DFT-r2SCAN run on NiSe (11-20) (R3m, No. 160), slab: large finished: *COOH adsorption energy ΔE from r2SCAN = -0.71 eV, *HCOO adsorption energy ΔE from r2SCAN = -1.74 eV, E_ads(COOH) − E_ads(HCOO) (r2SCAN) = 1.030 eV
DFT-r2SCAN run on Cu2FeS3 (1 0 0) (Imm2, No. 44), slab: large finished: *COOH adsorption energy ΔE from r2SCAN = -0.83 eV, *HCOO adsorption energy ΔE from r2SCAN = -0.45 eV, E_ads(COOH) − E_ads(HCOO) (r2SCAN) = -0.38 eV
DFT-r2SCAN run on CrSeS (1 0 1) (Imma, No. 74), slab: large finished: *COOH adsorption energy ΔE from r2SCAN = -1.75 eV, *HCOO adsorption energy ΔE from r2SCAN = -1.52 eV, E_ads(COOH) − E_ads(HCOO) (r2SCAN) = -0.23 eV
DFT-r2SCAN run on Mn3Fe10Au3N14 (0001) (R-3m, No. 166), slab: large finished: *COOH adsorption energy ΔE from r2SCAN = -1.42 eV, *HCOO adsorption energy ΔE from r2SCAN = -0.55 eV, E_ads(COOH) − E_ads(HCOO) (r2SCAN) = -0.87 eV
DFT-r2SCAN run on NiTe3 (0 0 1) (Pnnm, No. 58), slab: large finished: *COOH adsorption energy ΔE from r2SCAN = -0.27 eV, *HCOO adsorption energy ΔE from r2SCAN = -0.52 eV, E_ads(COOH) − E_ads(HCOO) (r2SCAN) = 0.25 eV
DFT-r2SCAN run on Co3GaSn2 (P6/mmm), (0001) surface, slab: large finished: *COOH adsorption energy ΔE from r2SCAN = -1.06 eV, *HCOO adsorption energy ΔE from r2SCAN = -1.38 eV, E_ads(COOH) − E_ads(HCOO) (r2SCAN) = 0.32 eV